Simulation summary

## Y2CrAuC in P4/mmm
r2SCAN results
unscreened intraband plasma energy: 3.83 eV
unscreened plasma energy (minimum over polarisation directions): 3.18 eV
lowest plasmon energy: 8.31 eV
opaque-surface solar absorptance α_sol: 52 %
T_vis of a 10 nm film: 36 %
width of the photon-energy range with hyperbolic dispersion: 0.00 eV

## Hf3N4Sc in Pm-3m, #221
r2SCAN results
unscreened intraband plasma energy: 8.09 eV
lowest plasmon energy: 2.99 eV
extent of the optically clear region above the plasmon energy: 0.15 eV
plasmonic quality factor −ε1/ε2 at 633 nm: 9.8
opaque-surface solar absorptance α_sol: 12 %
T_vis of a 10 nm film: 75 %

## hexagonal osmium diboride
r2SCAN results
unscreened intraband plasma energy: 3.93 eV
unscreened plasma energy (minimum over polarisation directions): 3.17 eV
lowest plasmon energy: 7.62 eV
opaque-surface solar absorptance α_sol: 51 %
T_vis of a 10 nm film: 22 %
width of the photon-energy range with hyperbolic dispersion: 0.00 eV

## Nb6RhTi in Cmmm, #65
r2SCAN results
unscreened intraband plasma energy: 5.24 eV
unscreened plasma energy (minimum over polarisation directions): 4.64 eV
lowest plasmon energy: 10.70 eV
plasmonic quality factor −ε1/ε2 at 633 nm: 0.39
opaque-surface solar absorptance α_sol: 30 %
T_vis of a 10 nm film: 16 %